When the reaction [C6H5O]* + Ru(EtCp)2 → EtCp* + [C6H5O]Ru(EtCp) (Ru(EtCp)2 = bis(ethylcyclopentadienyl)ruthenium) at a full inhibitor layer of phenol (bound by phenol → C6H5O* + H*; 1.7 per nm²), less one molecule per cell, on amorphous Si3N4 with 4.3 NH2 and 4.3 NH per nm² (1.16 nm² cell) is calculated with rev-vdW-DF2//r2SCAN+rVV10 (remark: not checked against measurements; from a constrained structure, not a true saddle; its edge-sharing tetrahedra may be unusually reactive; one patch of a glass that a learned potential made; the slab has a lower form), the transition-state energy relative to the separated reactants is 4.19 eV and the ΔE‡ (from the adsorbed state) is 5.29 eV.

When the reaction O-H* + HfCp(NMe2)3 → O-Hf(C5H5)(NMe2)2* + HNMe2 (HfCp(NMe2)3 = (cyclopentadienyl)tris(dimethylamido)hafnium) at a full inhibitor layer of 1-octanethiol (bound by OctSH + OH* → C8H17S* + H2O; 4.2 per nm²) on amorphous HfO2 with 6.7 OH per nm² (1.19 nm² cell) is calculated with HSE06-D3(BJ)//r2SCAN+rVV10 (remark: not checked against measurements; from a constrained structure, not a true saddle; one patch of a glass that a learned potential made), the transition-state energy relative to the separated reactants is 11.78 eV, the ΔE‡ (from the adsorbed state) is 12.44 eV and the change in transition-state energy on inhibition, inhibited minus uninhibited, most favourable site on each surface is 13.53 eV.

We ran r2SCAN+rVV10 on the reaction [C6H6N]* + Si(OH)(OtBu)3 → OH* + [C6H6N]Si(OtBu)3* (Si(OH)(OtBu)3 = tris(tert-butoxy)(hydroxy)silane) at a full inhibitor layer of aniline (bound by aniline → C6H6N* + ½ H2; 1.9 per nm²) on bare Ru(0001) (1.57 nm² cell) (remark: not checked against measurements; an unconfirmed saddle) and found that its transition-state energy relative to the separated reactants is -0.16 eV and its ΔE‡ (from the adsorbed state) is 1.42 eV.

When the reaction O-H* + HfCp(NMe2)3 → O-Hf(C5H5)(NMe2)2* + HNMe2 (HfCp(NMe2)3 = (cyclopentadienyl)tris(dimethylamido)hafnium) at a full inhibitor layer of (dimethylamino)dimethyl(octyl)silane (bound by SiMe2(nOct)(NMe2) + H* → SiC10H23* + C2H7N; 2.8 per nm²), less one molecule per cell, on a-SiO2 (4.1 OH/nm²) (1.45 nm² supercell) is calculated with r2SCAN+rVV10 (remark: not checked against measurements; an unconfirmed saddle; one patch of a glass that a learned potential made; the reference layer relaxed to a lower form; the slab has a lower form), the transition-state energy relative to the separated reactants is 0.07 eV, the ΔE‡ (from the adsorbed state) is 0.91 eV and the change in transition-state energy on inhibition, inhibited minus uninhibited, most favourable site on each surface is 1.66 eV.

We ran optB88-vdW//r2SCAN+rVV10 on the reaction [C2H3O2]* + RuCpEt(CO)2 → [C2H3O2]Ru(C5H5)Et(CO)* + CO (RuCpEt(CO)2 = dicarbonyl(cyclopentadienyl)(ethyl)ruthenium) at a full inhibitor layer of acetic acid (bound by AcOH → C2H3O2* + ½ H2; 5.6 per nm²), less one molecule per cell, on clean TiN(100) surface (1.78 nm² supercell) (remark: not checked against measurements; from a constrained structure, not a true saddle) and found that its transition-state energy relative to the separated reactants is 2.19 eV and its ΔE‡ (from the adsorbed state) is 3.55 eV.

When the reaction MoO2Cl2 → MoOCl2* + O* at a full inhibitor layer of aniline (bound by aniline → C6H6N* + ½ H2; 2.7 per nm²) on bare W(110) (1.48 nm² cell) is calculated with r2SCAN+rVV10 (remark: not checked against measurements; a higher saddle may lie on the way; from a constrained structure, not a true saddle; other bonds change too), the transition-state energy relative to the separated reactants is -3.18 eV and the change in transition-state energy on inhibition, inhibited minus uninhibited, most favourable site on each surface is 1.85 eV.

When the reaction Ru(tmm)(CO)3 → Ru(tmm)(CO)2* + CO* (Ru(tmm)(CO)3 = tricarbonyl(trimethylenemethane)ruthenium) at a full inhibitor layer of HCOOH (bound by HCOOH → CHO2* + ½ H2; 6.7 per nm²) on bare Cu(111) surface (1.48 nm² supercell) is calculated with optB88-vdW//r2SCAN+rVV10 (remark: not checked against measurements; a lower path may exist; from a constrained structure, not a true saddle; the inhibitors move aside, over an unknown barrier), the transition-state energy relative to the separated reactants is 1.23 eV, the ΔE‡ (from the adsorbed state) is 1.85 eV and the change in transition-state energy on inhibition, inhibited minus uninhibited, most favourable site on each surface is 1.27 eV.

When the reaction O-H* + MoO2(acac)2 → O-MoO2(acac)* + Hacac (MoO2(acac)2 = bis(acetylacetonato)dioxomolybdenum) at a full inhibitor layer of acetylacetone (enol) (bound by Hacac + OH* → C5H7O2* + H2O; 3.6 per nm²), less one molecule per cell, on a-Al2O3 (7.2 OH/nm²) (1.11 nm² supercell) is calculated with optB88-vdW//r2SCAN+rVV10 (remark: not checked against measurements; one patch of a glass that a learned potential made; the inhibitors move aside, over an unknown barrier; the slab has a lower form; the top may be a constrained point on the way into the layer), the transition-state energy relative to the separated reactants is -0.16 eV.

We ran r2SCAN+rVV10 on the reaction Si-H* + MoF6 → Si-MoF5* + HF on 4H-SiC(0001), with one H on each top Si atom (0.98 nm² cell) (remark: this method missed its lab check on barriers; its electronic state is in doubt; on the hexagonally stacked one of this polytype's two terraces) and found that its transition-state energy relative to the separated reactants is 2.20 eV.

When the reaction Ru(tmm)(CO)3 → Ru(tmm)(CO)2* + CO (Ru(tmm)(CO)3 = tricarbonyl(trimethylenemethane)ruthenium) at a full inhibitor layer of aniline (bound by aniline + OH* → C6H6N* + H2O; 4.3 per nm²) on amorphous InGaZnO4 with 6.9 OH per nm² (1.16 nm² cell) is calculated with optB88-vdW//r2SCAN+rVV10 (remark: not checked against measurements; from a constrained structure, not a true saddle; one patch of a glass that a learned potential made; the slab has a lower form), the transition-state energy relative to the separated reactants is 3.70 eV, the ΔE‡ (from the adsorbed state) is 4.43 eV and the change in transition-state energy on inhibition, inhibited minus uninhibited, most favourable site on each surface is 3.13 eV.